Simulation summary

At the DFT (PBEsol) level, the (010) facet of ordered Ga0.6Al0.4As0.6Sb0.4 (#8) (4.1-Å-thick slab) shows a γ_surf of 0.5 J/m².
At the HSE12 level, the (100) surface of stannite Cu2HgGeS4 (I-42m) (5.5 Å film) (remark: doubtful: it includes the strain energy of another functional's geometry) shows a γ_surf of 0.6 J/m².
According to SevenNet-l3i5+D3(BJ) (machine-learned potential), the (001) surface of Na2Li2HfO4 (C2/m) (6.1 Å film) has a γ_surf of 0.8 J/m².
At the DFT (PBEsol) level, the (110) surface of MgRuCoSi (F-43m) (6.2 Å film) shows a γ_surf of 1.9 J/m².
According to vdW-DF2, the (110) surface of MgCN2 (I-42d) (6.3 Å film) (remark: doubtful: it includes the strain energy of another functional's geometry) has a γ_surf of 0.5 J/m².
At the DFT (PBEsol) level, the (110) facet of Sc2Ni6Si (#12) (8.6-Å-thick slab) shows a γ_surf of 2.3 J/m².
At the HSE06 hybrid DFT level, the (100) facet of MgCu2SiS4 (#121) (13.4-Å-thick slab) shows a γ_surf of 1.0 J/m².
According to MACE-MPA-0 (machine-learned potential), the (010) facet of Bi2O3 (#60) (7.8-Å-thick slab) has a γ_surf of 0.3 J/m².
At the DFT-LDA level, the (11-20) facet of MgPbSSe (#187) (8.0-Å-thick slab) (remark: doubtful: it includes the strain energy of another functional's geometry) shows a γ_surf of 0.6 J/m².
At the r2SCAN+SOC level, the (001) facet of PbNbF6 (#225) (8.8-Å-thick slab) shows a γ_surf of 0.1 J/m².
According to r2SCAN+rVV10, the (100) facet of MnAl3 (#136) (9.3-Å-thick slab) (remark: doubtful: it includes the strain energy of another functional's geometry) has a γ_surf of 1.8 J/m².
According to DFT (PBEsol), the (10-10) surface of Sc3Pd2Zn3 (P-62m) (6.0 Å film) has a γ_surf of 1.6 J/m².
According to r2SCAN meta-GGA, the (110) facet of Ir3Co4Pt (#99) (7.5-Å-thick slab) has a γ_surf of 2.5 J/m².
At the vdW-DF3-opt2 level, the (001) surface of SrCa2Te3 (Immm) (20.4 Å film) shows a γ_surf of 0.8 J/m².
At the rigid-ion Morse (force field) level, the (010) facet of SrSiO3 (#33) (22.5-Å-thick slab) shows a γ_surf of 0.5 J/m².
According to HSE06 hybrid DFT, the (001) facet of oP10-CrB4 (5.7-Å-thick slab) (remark: doubtful: it includes the strain energy of another functional's geometry) has a γ_surf of 3.5 J/m².
According to vdW-DF2, the (010) facet of AuSnSbTe3 (#11) (6.4-Å-thick slab) (remark: doubtful: it includes the strain energy of another functional's geometry) has a γ_surf of 0.1 J/m².
At the PET-OMAD-S (machine-learned potential) level, the (10-10) facet of LaRuIn (#189) (6.4-Å-thick slab) shows a γ_surf of 1.1 J/m².
According to MACE-MPA-0 (machine-learned potential), the (010) facet of Ti2NiAs (#11) (7.1-Å-thick slab) has a γ_surf of 1.7 J/m².
According to r2SCAN meta-GGA, the (100) facet of HgZn2S2Te (#44) (8.0-Å-thick slab) has a γ_surf of 0.3 J/m².
At the r2SCAN meta-GGA level, the (11-20) surface of NiCo2Ge2 (P-6m2) (3.9 Å film) (remark: not the ground state) shows a γ_surf of 1.3 J/m².
At the r2SCAN meta-GGA level, the (100) facet of HfNiGe2 (#31) (3.9-Å-thick slab) shows a γ_surf of 1.2 J/m².
According to rev-vdW-DF2, the (001) facet of ordered HfTa0.5Nb0.5Ge (#71) (22.0-Å-thick slab) (remark: doubtful: it includes the strain energy of another functional's geometry) has a γ_surf of 2.1 J/m².
According to DFT-LDA, the (110) facet of Ni3Te2Se4 (#12) (7.2-Å-thick slab) (remark: doubtful: it includes the strain energy of another functional's geometry) has a γ_surf of 0.9 J/m².
At the DFT (PBEsol) level, the (11-20) facet of CsCoF3 (#194) (9.3-Å-thick slab) shows a γ_surf of 0.2 J/m².
At the HSE06 hybrid DFT level, the (100) surface of Ti3Ru4Al (I4/mmm) (4.3 Å film) (remark: doubtful: it includes the strain energy of another functional's geometry) shows a γ_surf of 2.8 J/m².
According to DFT (PBEsol), the (110) facet of AgSn (#87) (22.5-Å-thick slab) has a γ_surf of 0.5 J/m².
According to vdW-DF-cx, the (100) surface of YIr3 (C2/m) (12.9 Å film) (remark: doubtful: it includes the strain energy of another functional's geometry) has a γ_surf of 2.7 J/m².
At the r2SCAN meta-GGA level, the (010) facet of PbHfO3 (#11) (5.1-Å-thick slab) shows a γ_surf of 1.0 J/m².
At the DFT (PBEsol) level, the (10-11) facet of Fe8Al3 (#166) (10.3-Å-thick slab) shows a γ_surf of 2.7 J/m².
According to r2SCAN+SOC, the (001) facet of Au2GeSb (#59) (14.8-Å-thick slab) (remark: doubtful: it includes the strain energy of another functional's geometry) has a γ_surf of 0.3 J/m².
According to r2SCAN meta-GGA, the (100) facet of ordered Sn0.8Ge0.2Te (#79) (4.9-Å-thick slab) has a γ_surf of 0.3 J/m².